Calculated properties

## orthorhombic VFe14Si in Cmmm
r²SCAN results
electric field gradient (EFG) V_zz at vanadium nuclei: 3.46 ×10²¹ V/m²
η_Q(V): 0.52
abs(C_Q) for V: 4.34 MHz
position of the highest-frequency peak in the vanadium NQR spectrum: 0.905 MHz
electric field gradient (EFG) V_zz at silicon nuclei: -0.41 ×10²¹ V/m²
η_Q(Si): 0.99

## RbAuBrCl2 in C2/m
HSE06 results
calculated smallest direct band-gap energy E_g,dir: 1.23 eV
calculated energy gap including spin-orbit interaction: 1.13 eV
calculated minimum direct band gap with spin-orbit coupling: 1.21 eV